Computed values

According to PBE+rVV10L, trigonal Ge<sub>4</sub>Si<sub>3</sub>C (11-20) (space group P3m1) (9.5 Å film) has an ionization potential (IP) of 4.75 eV. At the DFT-PBEsol level, the (100) surface of CsNa3O2 (space group C2/m) (13.4 Å film) shows a surface formation energy of 0.24 J/m^2. According to PET-OMat-S (machine-learned potential), trigonal TaSi<sub>2</sub>C<sub>2</sub>Sn (space group P3m1) has a V/N of 14.4 Å³ per atom. At the DFT-PBEsol level, cubic Ca<sub>4</sub>SeO<sub>3</sub> (space group Pm-3m) shows a heat of formation of -2.43 eV atom⁻¹.